Calculated properties

## Sc15VRu8OsPt7 (R3m)
DFT-r2SCAN results
bulk modulus: 163 GPa

## alpha-CsPbCl₃
DFT-r2SCAN results
bulk modulus: 25 GPa
experiment: bulk modulus = 20.5 GPa (cubic perovskite, single crystal, 323 K, adiabatic, Hill average from single-crystal elastic constants, ultrasonic pulse)